{"compound": "GaSbS2", "space_group": "P2/c", "method": "DFT (LDA)", "formation energy [eV per atom]": -0.50}
{"compound": "PdV6Si", "space_group": "Pm-3", "method": "TPSS", "remark": "doubtful: it includes the strain energy of another functional's geometry", "formation energy [eV per atom]": -0.29}
{"compound": "CuSr2O2F2", "space_group": "I4/mmm", "method": "SevenNet-l3i5 (machine-learned potential)", "formation energy [eV per atom]": -2.62}
{"compound": "Al6Si5", "space_group": "R-3c", "method": "DFT (LDA)", "remark": "doubtful: it includes the strain energy of another functional's geometry", "formation energy [eV per atom]": 0.12}
{"compound": "Pb2O3", "space_group": "P21/c", "method": "mBEEF", "remark": "doubtful: it includes the strain energy of another functional's geometry", "formation energy [eV per atom]": -1.08, "experimental value": "formation enthalpy -491.7 kJ/mol (298 K)"}
{"compound": "Ga2In2NAs3", "space_group": "Cm", "method": "LAK", "remark": "doubtful: it includes the strain energy of another functional's geometry", "formation energy [eV per atom]": -0.30}
{"compound": "Ba2Sb2S5", "space_group": "P2_1/c", "method": "DFT (LDA)", "formation energy [eV per atom]": -1.24}
{"compound": "Cu2Sc", "space_group": "P6/mmm", "method": "hybrid DFT (HSE06)", "remark": "doubtful: it includes the strain energy of another functional's geometry", "formation energy [eV per atom]": -0.17}
{"compound": "Al2CTe", "space_group": "P-4m2", "method": "RPA@r2SCAN", "formation energy [eV per atom]": -0.22}
{"compound": "Al2ZnPtBa", "space_group": "I4mm", "method": "AM05+SOC", "remark": "doubtful: it includes the strain energy of another functional's geometry", "formation energy [eV per atom]": -0.50}
{"compound": "GaP", "space_group": "P63/mmc", "method": "RPA@r2SCAN", "formation energy [eV per atom]": 0.00, "experimental value": "GaP (cubic, F-43m): formation enthalpy -102 kJ/mol, or -0.529 eV/atom"}
{"compound": "Zn4CdS2Te3", "space_group": "R3m", "method": "r2SCAN+D3(BJ)", "formation energy [eV per atom]": -0.66}